DFT results

TiAl (space group P4/mmm), Cl bound to the Al vacancy, Cl coordination: 4 Ti + 4 Al by PBEsol on rescaled r2SCAN geometries (remark: not checked against measurements; run without spin, though r2SCAN would give the crystal moments) => vacancy trapping energy of interstitial chlorine neglecting zero-point energy (positive when trapping is favorable) 3.26 eV, energy released when the vacancy captures an interstitial Cl atom (positive if exothermic, with r²SCAN zero-point correction) 3.29 eV
IrO2 (space group P42/mnm), Cl trapped at a vacancy of Ir, Cl next to 4 O by PBEsol on rescaled r2SCAN geometries (remark: not checked against measurements) => vacancy trapping energy of interstitial chlorine neglecting zero-point energy (positive when trapping is favorable) 4.08 eV, energy released when the vacancy captures an interstitial Cl atom (positive if exothermic, with r²SCAN zero-point correction) 4.10 eV